Computed values

We ran rev-vdW-DF2 on the band of the skeletal bend at Hf bonded to three N and O (mixed with the torsion of CH3 bonded to N; skeletal bend at N bonded to two C and Hf; one mode per cell) at the reacting site after the step O-H* + Hf(NMe2)4 → O-Hf(NMe2)3* + HNMe2 on Ge(100)-(2×1) surface made up of H–Ge–Ge–OH dimers with all OH groups on one side of the row (computational cell 1.3 nm² in area) (remark: the product may have lower forms) and found that its harmonic wavenumber is 317 cm-1.
When thermal atomic layer deposition of Ru on Ru(10-15) using RuCp2 and NH3 (doses: 10 Pa for 2 s then 100 Pa for 10 s, with 5 s purges) is calculated with a mean-field microkinetic model on rev-vdW-DF2 (worse than guessing on published processes) (remark: this model missed its lab check; every site acts as a step edge in the model; the precursor already loosens a ligand as it lands; the model has no sink for the precursor's carbon, so any that stays limits growth; no growth of Ru, with solid C favoured; that may be false, as this functional puts deposition too far uphill), the net Ru growth per cycle (100 °C) is 0.00 atoms/nm², the net Ru growth per cycle (200 °C) is 0.00 atoms/nm², the net Ru growth per cycle (300 °C) is 0.00 atoms/nm² and the net Ru growth per cycle (400 °C) is 0.0062 atoms/nm².
We ran optB88-vdW//rev-vdW-DF2 on an adlayer of atomic Br on Si-terminated TiSi(210) (axes b < c < a) (0.97 nm² cell) (remark: not checked against measurements; at best metastable in rev-vdW-DF2; may be far too high, as forms that rebuild the surface were set aside) and found that its mean formation energy per adsorbate (12.3 per nm², against Br2(g)) is -0.96 eV.
We ran BEEF-vdW on rescaled rev-vdW-DF2 geometries on Al-terminated θ-CuAl2(001) with one Cu atom 3.5 Å below the surface replaced by Sb (remark: the same calculation in rev-vdW-DF2 missed its lab check on pure metals) and found that its substitution energy (Sb taken from gaseous SbH3 minus 3/2 H2, Cu returned to solid Cu) is 0.91 eV.
When a Zn atom (neighbours O at 1.87, 2.01 and 2.17 Å; H at 1.63 Å; nearest metal Ga at 2.62 Å; 1.37 Å from the defect) at an O vacancy holding one H (charge 0; as H on metal; the missing O was bonded to 2 Ga and 2 Zn; nearest metals Zn at 1.4 Å, Ga at 1.9 Å, Ga at 2.3 Å, Zn at 2.6 Å and Zn at 3.0 Å) in amorphous indium gallium zinc oxide with an atomic ratio of In:Ga:Zn = 1:1:4 is calculated with HSE06 on r2SCAN geometries (remark: a learned potential made the glass; this form is never the stable one in HSE06), the net s spin on the atom (in its PAW sphere) is -0.003 electrons, the net p spin on the atom (in its PAW sphere) is 0.001 electrons and the net d spin on the atom (in its PAW sphere) is 0.018 electrons.
When an O atom (bonded to 2 Ga and 1 Zn; 2.50 Å from the defect) at interstitial H (charge -1; as a hydroxyl; nearest metals Zn at 2.5 Å, In at 2.8 Å, Ga at 2.9 Å, In at 2.9 Å and Ga at 3.5 Å) in low-density amorphous InGaZnO4 (4.75 g/cm³) is calculated with r2SCAN (remark: such values missed their lab check; a learned potential made the glass; it may ionize in a larger cell; metals trap two of the electrons, and in HSE06 such forms are almost never as stable as charge +1; includes a lasting rearrangement of the glass), the quadrupole coupling C_Q of ¹⁷O is 3.41 MHz and the field-gradient asymmetry η is 0.66.
When CF3COOH over Mo(110) half covered by a (2×1) O adlayer in threefold hollows (molecular adsorption, coverage 0.89 nm⁻²) is calculated with rev-vdW-DF2 (remark: not checked against measurements; at best metastable, as a reacted form is lower in r2SCAN+rVV10), the adsorption energy (negative if bound) is -0.99 eV.
When the reaction Ru(tmm)(CO)2* → Ru(tmm)(CO)* + CO* on Al-terminated RuAl(100) (tmm: trimethylenemethane) is calculated with r2SCAN+rVV10//rev-vdW-DF2 (remark: this method puts whole depositions too far uphill; a bond is so stretched that an adsorbate may be little more than its pieces), the reaction energy (each species adsorbed separately) is 1.00 eV.